First-principles data

| crystal | symmetry | case | functional | result |
|---|---|---|---|---|
| Ba₃SrTi₄O₁₂ | I4mm, #107 | free holes | HSE06 + SOC | Seebeck coefficient S at T = 600 K and doping concentration 1e+18 cm⁻³ 711 uV/K; Seebeck coefficient S at T = 600 K and doping concentration 1e+19 cm⁻³ 513 uV/K; Seebeck coefficient S at T = 600 K and doping concentration 1e+20 cm⁻³ 316 uV/K; Seebeck coefficient S at T = 600 K and doping concentration 1e+21 cm⁻³ 131 uV/K |
| half-Heusler TiIrAs | - | free holes | HSE06 + SOC | Seebeck coefficient S at T = 900 K and doping concentration 1e+18 cm⁻³ 713 uV/K; Seebeck coefficient S at T = 900 K and doping concentration 1e+19 cm⁻³ 516 uV/K; Seebeck coefficient S at T = 900 K and doping concentration 1e+20 cm⁻³ 323 uV/K; Seebeck coefficient S at T = 900 K and doping concentration 1e+21 cm⁻³ 167 uV/K |
| Y₄TiSi₂O₉F₆ | Cmcm, #63 | temp. 600 K | DFT-r2SCAN | cubic anharmonic force as a percentage of the harmonic force at classical thermal displacements 20; % of heat-carrying phonon scattering from 4ph processes 12; percentage contribution of tunneling to thermal conductivity 32 |
| half-Heusler TiCoSb | F-43m | - | DFT-r2SCAN | specific heat at constant volume at 298 K 0.299 J/g·K |